Calculated properties

compound; space group; case; method; remark; result
NiAs-type VP; P63/mmc; (10-10) surface, 13.6 Å film; DFT (PBE); -; "mean NN distance 2.361 Å; slab thickness between the outermost nuclei 12.72 Å; shortest interatomic distance d_min 2.299 Å"
tetragonal Co2Ir2C; P4/mmm, no. 123; -; DFT-LDA; -; "mean density of states in a window of roughly ±0.4 eV centred on EF 1.467 states/eV per atom; largest atomic spin magnetic moment 0.000 μ_B"
hexagonal Ge5Si; P6_3mc, no. 186; Ge_Si[0], Ge-rich limit, 48-atom supercell; DFT (PBEsol); doubtful: it includes the strain energy of another functional's geometry; E_form 0.2 eV
V3CrTe6; R-3; -; PET-OMat-S (machine-learned potential); -; "Voigt–Reuss–Hill shear modulus 17.96 GPa; E_Hill 47.81 GPa; C11 74.88 GPa; C12 44.10 GPa; C13 31.82 GPa; C33 64.01 GPa"